Task: estimate the RPBE on r2SCAN geometries result for Sn diffusion via vacancies in TaN in P-6m2 (on N's site, paired with a vacancy of N) (remark: not checked against measurements; a structure wasn't relaxed in its final electronic state; activation energies built on it missed their lab check).
Answer: migration barrier (within the (001) plane) 4.19 eV, upper bound on the migration barrier (in all three dimensions) 5.62 eV and top of the highest hop in which the guest moves (above the lowest guest-vacancy pair) 3.46 eV